| formula | symmetry | method | calculated least direct gap [eV] |
|---|---|---|---|
| FrAuUTe$_{3}$ | Cmcm | r2SCAN+rVV10 | 0.66 |